First-principles data

4H-carborundum, Ti$_\text{Si}$-Si$_\text{C}$ associate, in its lowest form at each charge by HSE06 hybrid DFT (remark: not checked against measurements) → lowest diagonal component of the elastic dipole tensor in its principal axes, for charge state +1 and a Fermi level at the valence band edge (positive if it swells the crystal) 5.3 eV, middle principal elastic dipole moment at charge +1, Fermi level at VBM (sign convention: positive expands the crystal) 36.1 eV, highest principal component of the elastic dipole tensor, P$_{max}$ (charge state +1, Fermi level at the valence band maximum, positive for expansion of the host) 36.1 eV